DFT results

| formula | space group | case | functional | electron affinity [eV] |
|---|---|---|---|---|
| monoclinic Ag₂HgGeTe₂Se₂(110) surface | C2, monoclinic | terminated by half a plane of Hg, with Te beneath, from the bulk band edges | HSE06 | 4.8 |
| tetragonal BeZnSi₂P₄(110) surface | I4̄, tetragonal | BeSiP₂-terminated, with ZnSiP₂ beneath, from the bulk band edges | HSE06 | 4.1 |